DFT results

Compound  Symmetry  Method  Electronic density of states near the Fermi level (within about 0.4 eV) [states/eV per atom]
Ba2YAg3Bi4  P-4m2  HSE06 hybrid DFT  0.348